DFT results

Ge substituting for Ru in amorphous Ru₃₇Ta₃₇N₂₆, mean value over the sites sampled; PBEsol on r²SCAN geometries (remark: not checked against measurements; a learned potential made the glass; some hops end in hardly any well; some hops differ from the host atom's; only 1 site gave a value; sites were chosen for an easy hop of the host's atom); vacancy-mechanism activation energy referenced to Ru self-diffusion, ΔEm − Eb with Eb positive for attraction: -0.65 eV
Ta substituting for Ru in amorphous Ru₅₀Ta₅₀, mean value over the sites sampled; PBEsol on r²SCAN geometries (remark: the same calculation in r2SCAN missed its lab check; a learned potential made the glass; only 1 site gave a value; sites were chosen for an easy hop of the host's atom); vacancy-mechanism activation energy referenced to Ru self-diffusion, ΔEm − Eb with Eb positive for attraction: -0.40 eV